amorphous SiO2 with 4.1 OH per nm², reaction O-[C10H23Si]* + MoO2Cl2 → O-MoOCl2(O[C10H23Si])* at a full inhibitor layer of (dimethylamino)dimethyl(octyl)silane (bound by SiMe2(nOct)(NMe2) + H* → SiC10H23* + C2H7N; 2.8 per nm²), 1.45 nm² cell; optB88-vdW//r²SCAN+rVV10 (remark: not checked against measurements; an unconfirmed saddle; one patch of a glass that a learned potential made; the slab has a lower form); ΔE‡ relative to the separated reactants: 1.25 eV; surface reaction barrier starting from the adsorbed state: 2.09 eV